First-principles data

(101) face of alpha-cristobalite SiO2 carrying 4.9 hydroxyls per square nanometre as single silanols, C atom (in a molecule with no bond to the surface; bonded to 3 H and O) of intact adsorbed MeOH, adsorbate coverage of 0.61 per nm² | r2SCAN ΔSCF on r2SCAN+rVV10 geometries (remark: its lab check passed, but had no case like this) | binding energy Eb of the carbon 1s level with respect to the vacuum level of the surface without adsorbates (calibrated to one measured line) 292.70 eV